When a neutral magnesium vacancy defect (Vac_Mg) (site 2 of 2) in ordered Mg0.5Zn0.5O (R3m) (32-site supercell, all Δμ = 0 relative to the elemental phases) is calculated with MACE-MPA-0 (machine-learned potential), the E_f is 6.91 eV.